Cd1 Hg4 Mg2 Te7 [R3m, #160], neutral tellurium-site vacancy (site 3 of 7), pure-element reservoirs, 42-atom supercell by r2SCAN+SOC (remark: doubtful: it includes the strain energy of another functional's geometry) => formation energy 1.39 eV